1. Al3Sc2YN6 (Cm): DFT (PBEsol) average distance from the Al site to its 6 nearest neighbors 2.158 Å
2. Fe2BiAlO6 (C2/m): DFT (PBEsol) (remark: not the ground state) average distance from the Al site to its 6 nearest neighbors 2.255 Å
3. Al5YN6 (P2/m): DFT (PBEsol) average distance from the Al site to its 6 nearest neighbors 2.083 Å
4. ordered Al0.5In0.5CuO2 (P2/m): DFT (PBE) average distance from the Al site to its 6 nearest neighbors 1.974 Å
5. Ta2ScAlO8 (P2): DFT (PBEsol) average distance from the Al site to its 6 nearest neighbors 1.944 Å
6. ordered Al0.5In0.5N (C2/m): DFT (PBE) average distance from the Al site to its 6 nearest neighbors 2.184 Å
7. ordered Al0.75In0.25N (C2/m): DFT (PBE) average distance from the Al site to its 6 nearest neighbors 2.096 Å
8. ordered Al0.5Ga1.5O3 (Cm): DFT (PBE) average distance from the Al site to its 6 nearest neighbors 1.960 Å